DFT results

crystal; symmetry; case; observed; method; magnetic moment per atom [Bohr magnetons per atom]
LaFeO3 (lanthanum ferrite); R-3c; 90° spiral spin structure; LaFeO3 (orthorhombic perovskite, Pnma): saturation moment per atom 0.0088 μB (single crystal, in a saturating field, weak ferromagnetic moment of canted antiferromagnet); DFT (LDA); 0.0